Task: estimate the r²SCAN result for In4AlP4Sb (R3m) (remark: without LO-TO splitting).
Answer: highest zone-center phonon 430 cm-1

Task: estimate the r²SCAN result for CaMg₂PAs (P3m1, #156).
Answer: electron effective mass 0.40 m_e

Task: estimate the r²SCAN result for SrInAlTeSe₃ (Aem2, #39).
Answer: density 4.580 g/cm³, mean distance to the nearest neighbour 2.598 Å, lattice constant a 6.699 Å, lattice constant b 11.29 Å, lattice constant c 11.38 Å and mean distance from Te to its 2 nearest neighbours 2.710 Å

Q: What does HSEsol give for H₂AlBr₅ (P1, #1)?
A: The computed band gap is 5.50 eV.

Task: estimate the GGA-PBEsol result for Be2Al2Si2P3N3 (P1).
Answer: bulk modulus 139 GPa

Q: What does rev-vdW-DF2 give for ScAgTe₂ (scandium silver telluride) (P3̄m1, #164)?
A: The formation energy is -0.81 eV/atom.

Q: What does r²SCAN give for intermetallic AuPdCuSn (I4̄m2, #119)?
A: The formation energy is -0.17 eV/atom.

Task: estimate the r²SCAN result for Mg4AsPN6 (Cm).
Answer: formation energy -0.88 eV/atom